DFT (PBEsol) run on cuprite dicopper oxide, neutral H interstitial defect (H_{i}), 24-atom supercell (remark: doubtful) finished: total spin magnetic moment of the cell = 0.372 Bohr magnetons, maximum spin magnetic moment on a single atom = 0.049 Bohr magnetons
PBE0 run on Mg3STe2 in P3m1, As substituting for Te (site 1 of 2), 1 in 8 (remark: doubtful) finished: total spin magnetic moment of the cell = 0.000 Bohr magnetons, maximum spin magnetic moment on a single atom = 0.000 Bohr magnetons
DFT (PBE) run on Sn4Ge2HfSiO16 in Fmmm, neutral missing Sn atom (V_{Sn}) (site 1 of 2), 24-atom supercell finished: total spin magnetic moment of the cell = 4 Bohr magnetons, maximum spin magnetic moment on a single atom = 0.397 Bohr magnetons
DFT (PBEsol) run on Li5Cl4Br in I4/mmm, neutral missing Li atom (V_{Li}) (next to 6 Cl), 50-atom supercell (remark: doubtful) finished: total spin magnetic moment of the cell = 0.492 Bohr magnetons, maximum spin magnetic moment on a single atom = 0.045 Bohr magnetons
DFT-LDA run on Hf3ZrS8 in P-3m1, neutral H interstitial defect (H_{i}), 36-atom supercell (remark: doubtful) finished: total spin magnetic moment of the cell = 0.346 Bohr magnetons, maximum spin magnetic moment on a single atom = 0.054 Bohr magnetons
DFT (PBEsol) run on alpha-gallium trifluoride, S atom occupying a F lattice site (S_{F}), x_S = 16.7% finished: total spin magnetic moment of the cell = 1 Bohr magnetons, maximum spin magnetic moment on a single atom = 0.483 Bohr magnetons
r2SCAN meta-GGA run on ScInAl2N4 in R3m, C substituting for N (next to 3 Al and 3 In), 1 in 16 (remark: doubtful: the moment doesn't fit the electron count, so bands are partly filled on this k-mesh) finished: total spin magnetic moment of the cell = 0.837 Bohr magnetons, maximum spin magnetic moment on a single atom = 0.212 Bohr magnetons
DFT-LDA run on Sc2GaN3 in P-3m1, neutral missing Ga atom (V_{Ga}), 24-atom supercell (remark: doubtful) finished: total spin magnetic moment of the cell = 0.124 Bohr magnetons, maximum spin magnetic moment on a single atom = 0.014 Bohr magnetons
r2SCAN meta-GGA run on Sr2TiMoO6 in I4/m, Fe substituting for Ti, 1 in 4 (remark: doubtful) finished: total spin magnetic moment of the cell = 0.335 Bohr magnetons
RPBE run on ZnTlGaO4 in R3m, neutral missing Tl atom (V_{Tl}), 28-atom supercell finished: total spin magnetic moment of the cell = 3 Bohr magnetons, maximum spin magnetic moment on a single atom = 0.688 Bohr magnetons
AM05 run on Na2Mn2AsSb in P4mm, neutral missing Sb atom (V_{Sb}), 24-atom supercell (remark: doubtful) finished: total spin magnetic moment of the cell = 0.296 Bohr magnetons, maximum spin magnetic moment on a single atom = 3.646 Bohr magnetons
DFT (PBE) run on MgZn5O6 in P1, Cu substituting for Zn (site 5 of 5), 1 in 10 finished: total spin magnetic moment of the cell = 1 Bohr magnetons, maximum spin magnetic moment on a single atom = 0.580 Bohr magnetons